Calculations on BaLaZnTaO6 [Pc] with HSE06 yield a net spin moment of 0.00 Bohr magnetons per atom.
With r2SCAN, we obtain for hexagonal CaLu3CuAu3Si4 [P63/mmc] a net spin moment of 0.00 Bohr magnetons per atom.